Computed values

| Compound | Symmetry | Functional | Remark | Energy of mixing from LiZnP and LiZnAs in the F-43m structure [meV/atom] |
|---|---|---|---|---|
| Li2Zn2AsP | P-4m2 | r²SCAN | doubtful: it includes the strain energy of another functional's geometry | 4.706 |
| Li4Zn4AsP3 | P-43m | r²SCAN | doubtful: it includes the strain energy of another functional's geometry | 3.630 |